We ran r²SCAN+rVV10 on RbSbCl₆ (space group R-3) and found that its mean atomic volume is 27.4 Å^3/atom.

In the lab, WO3 (P21/c) shows a cohesive energy of 2439.8 kJ/mol (standard enthalpy of atomisation at 298 K). In the lab, WO3 (monoclinic, P21/c) shows a density of 7.2 g/cm³. We ran r2SCAN meta-GGA on WO₃ (space group P31m) and found that its ρ is 6.36 g/cc, its decomposition energy (negative if stable) is 13 meV/atom and its atomization energy per atom is 6.42 eV per atom.

We ran r²SCAN+rVV10 on TlAgCdSe₂ (space group P6₃mc) and found that its ρ is 7.26 g/cc and its atomization energy per atom is 2.88 eV per atom.

When Rb₂TiAs₂ (space group Ibam) is calculated with r²SCAN+rVV10 (remark: without LO-TO splitting), the maximum zone-center phonon frequency (no LO-TO splitting) is 374 cm^-1.